DFT results

## PtMnTe4 in P2/m
r²SCAN results
remark: not the ground state
D(E) averaged from about 0.2 eV below to about 0.2 eV above E_F: 0.341 states/eV per atom
spin polarisation of the electronic states near the Fermi level: 57.32 %
largest on-site spin moment: 3.861 Bohr magnetons

## Ni5 V1 in Cmmm
WC results
D(E) averaged from about 0.2 eV below to about 0.2 eV above E_F: 1.081 states/eV per atom

## Al1 As4 B3 in R3m
DFT-LDA results
D(E) averaged from about 0.2 eV below to about 0.2 eV above E_F: 0.063 states/eV per atom

## C1 O1 Zr2 in R-3m, ε = +1% along [0001], all other strain components zero
OFR2 results
D(E) averaged from about 0.2 eV below to about 0.2 eV above E_F: 0.304 states/eV per atom
average band velocity magnitude at E_F: 6.496 10⁵ m/s
E_strained − E_unstrained: 0.994 meV atom⁻¹
σ_uniaxial (tensile > 0): 3.162 GPa